{"formula": "amorphous oxide with a metal composition of In:Ga:Zn = 1:3:6", "case": "Zn atom (bonded to 4 O; 3.19 Å from the defect) at an O vacancy holding one H (charge +1; as H on metal; the missing O was bonded to 1 In and 2 Zn; nearest metals Zn at 1.9 Å, In at 2.1 Å, Zn at 2.4 Å, Zn at 3.0 Å and Zn at 3.0 Å)", "xc": "LAK on r2SCAN geometries", "remark": "such values missed their lab check; a learned potential made the glass", "⁶⁷Zn NMR quadrupolar coupling parameter C_Q [MHz]": -20.9}
{"formula": "the gas-phase dissociative electron attachment e⁻ + SiMe2(OEt) → SiMe2 + OEt⁻", "xc": "r2SCAN-D4//ωB97X-D3(BJ)", "remark": "not checked against measurements", "thermodynamic energy threshold E_thr at 0 K [eV]": 2.33}
{"formula": "supported cluster of 3 platinum atoms on bare β-Si3N4(0001)", "case": "lowest form found, unreacted with the surface", "xc": "PBEsol", "remark": "the same calculation in r2SCAN+rVV10 missed its lab check; a much lower form may have been missed; the program warned about an electronic state; the surface is metastable, as it has a lower form", "mean adsorption energy per atom relative to free atoms (positive = exothermic) [eV]": 6.14}
{"formula": "Ni5Al3", "sg": "Cmmm, No. 65", "case": "aluminum-on-nickel antisite (Al_Ni), the 4e Ni site, with the a axis shorter than b", "xc": "RPBE + dilute-defect thermodynamics", "remark": "not checked against measurements", "effective E_f of the defect in stoichiometric material at low T [eV]": 1.22}
{"formula": "wurtzite Al0.67Sc0.33N with Si on 6.25% of the cation sites and compensating vacancies on 2.08% of the cation sites", "case": "stress-free, one quasi-random Al28Sc16Si3N48 cell, uniform polarization reversal through the layered hexagonal structure", "xc": "PBEsol", "remark": "not checked against measurements", "energy barrier for polarization reversal [meV per formula unit]": 77.7, "energy difference between the reversed and initial states at fixed dopant positions [meV per formula unit]": -3.1, "half of the polarisation reversal 2P_s along the c-axis [μC/cm2]": 110.5}
{"formula": "amorphous oxide with a metal composition of In:Ga:Zn = 2:1:2", "case": "Zn atom (bonded to 5 O at 1.96 to 2.22 Å), defect-free, quenched sample 2", "xc": "r²SCAN", "remark": "such values missed their lab check; a learned potential made the glass", "⁶⁷Zn NMR quadrupolar coupling parameter C_Q [MHz]": 14.5, "asymmetry parameter of the nuclear quadrupole interaction": 0.48}
{"formula": "amorphous HfO2 surface at a coverage of 6.7 OH per nm²", "case": "surface Hf atom (bonded to 7 O; 2.5 Å below the adsorbate-free surface's top heavy atom) beside intact adsorbed ZrCp(NMe2)3, coverage 0.84 per nm²", "xc": "PBEsol ΔSCF on r2SCAN+rVV10 geometries", "remark": "its lab check passed, but had no case like this; one small patch, and a learned potential made the glass; its calibration, in a metal, may not carry over; a bond of the surface opens; less sure for a transition metal in a compound", "BE(Hf 4f7/2) relative to E_vac of the surface prior to adsorption (single-line experimental calibration) [eV]": 20.72}
{"formula": "Ni2Si", "sg": "Pnma", "case": "(102) surface, outer planes as cut: Si/Si/Si/Ni at depths of 0.0/0.1/0.2/0.4 Å, axes: 5.0 × 3.7 × 7.0 Å", "xc": "r2SCAN+rVV10//rev-vdW-DF2", "remark": "not checked against measurements", "surface energy (at mid-range chemical potentials) [J/m^2]": 2.47}
{"formula": "an isolated pair of neutral Si and Zn atoms", "case": "lowest electronic state found, head-on collision, by centre-of-mass energy", "xc": "scalar-relativistic ωB97M-V", "remark": "not checked against measurements", "classical turning point at 1000 eV [Å]": 0.4665, "classical turning point at 3000 eV [Å]": 0.3116}
{"formula": "shorted metal-ferroelectric-metal structure of Pca2_1 Hf0.5Zr0.5O2(001) with Ti-terminated TiN(111) as top and bottom electrodes", "case": "8 cation planes thick, ordered alloy, rock-salt TiN strained to fit the film, abrupt single-domain model, polarization counted from cubic fluorite, with 1/2 O removed for each outermost cation at its top interface, polarized toward the top interface, at the interface that the polarization points away from", "xc": "r2SCAN+rVV10", "remark": "not checked against measurements; the film became distorted at an interface", "Hf(film)–Ti(electrode) contacts per unit interface area [per nm²]": 12.6, "shortest distance from a film hafnium atom to an electrode titanium atom [Å]": 2.92, "interatomic distance averaged over Hf(film)···Ti(electrode) contacts [Å]": 3.39}
{"formula": "amorphous SiO2 with 4.1 OH per nm²", "case": "reaction triazole → C2H2N3* + H* (by N-H scission, opening one of the surface's Si-O bonds; triazole = 1,2,4-triazole), 1.45 nm² cell", "xc": "rev-vdW-DF2//r2SCAN+rVV10", "remark": "not checked against measurements; one patch of a glass that a learned potential made; the slab has a lower form", "energy change of reaction from isolated reactants to adsorbed products [eV]": -0.01}
{"formula": "tetragonal HfO2 in P42/nmc with Y at 6.25% of the cation sites, compensating O vacancies at 1.56% and non-compensating O vacancies at 1.56% of the O sites", "case": "stress-free, one quasi-random Hf30Y2O62 cell", "xc": "r2SCAN+rVV10", "remark": "the tetragonal cell is distorted, and is tetragonal only on average; the atoms moved further after the cell was relaxed, which leaves some stress", "CN_eff(Y)": 7.6, "mean bond distance of Y to its bonded neighbours [Å]": 2.314, "CN_eff(Hf)": 6.5, "mean bond distance of Hf to its bonded neighbours [Å]": 2.129, "CN_eff(O)": 3.4, "mean bond distance of O to its bonded neighbours [Å]": 2.138}